Computed values

* CuTa$_{5}$ (space group Cmmm, #65): DFT (PBEsol) lowest q = 0 optical phonon frequency ν$_{opt}$ (minus sign if imaginary) 80.93 cm^-1, λ$_{e}$-ph 0.921, electronic mean free path ℓ at 300 K 2.435 nm